First-principles data

Q: What does r2SCAN give for a (101) slab of Th₂Ge in I4/mcm, tetragonal (slab thickness = 4.6 Å)?
A: The work function is 3.3 eV.

Q: What does rev-vdW-DF2 give for a (110) slab of ScHfIrCu in F4̄3m, cubic (slab thickness = 11.4 Å)?
A: The work function is 4.1 eV.